First-principles data

* Ru2AlSi [#123]: r2SCAN meta-GGA wavelength (dip in reflectance) 680 nm, reflectance (dip in reflectance) 17 %
* YHf3 [#194]: r2SCAN meta-GGA resistivity times mean free path along worst axis 33.7 ×10⁻¹⁶ Ω m²
* Cs3VO(CO3)(O2)2 [#8]: r²SCAN shifted to the HSE06 gap refractive index at 589 nm (nearly perpendicular to the bc plane) 1.70, refractive index at 589 nm (along b) 1.71, refractive index at 589 nm (at 3° from c) 1.73
* olivine-type LiCdPO4: r2SCAN meta-GGA mean Bader basin volume (Li) 3.2 Å³, mean Bader basin volume (Cd) 14.7 Å³, mean Bader basin volume (P) 2.8 Å³, mean Bader basin volume (O) 15.0 Å³
* Ca6Cr2N6H [#148]: r2SCAN meta-GGA field gradient Vzz (Ca) 4.37 ×10²¹ V/m², field gradient's asymmetry (Ca) 0.44, quadrupole coupling size (Ca) 4.31 MHz, highest NQR line (Ca) 0.905 MHz, field gradient Vzz (Cr) 2.85 ×10²¹ V/m², field gradient's asymmetry (Cr) 0.08
* Ca5LaPt6 [#65]: r2SCAN meta-GGA electrons per atom (filled shells, La 5d) 2.3, band centre from the Fermi level (filled shells, La 5d) -3.23 eV, electrons per atom (filled shells, La 4f) 0.2, band centre from the Fermi level (filled shells, La 4f) -2.52 eV, electrons per atom (filled shells, Pt 5d) 9.4, band centre from the Fermi level (filled shells, Pt 5d) -2.79 eV
* Cu(O2)F3 [#10]: r²SCAN+rVV10 volume 12.0 Å³ per atom
* CuP4S3Br [#64]: r²SCAN+rVV10 distance to the next valence band 0.00 eV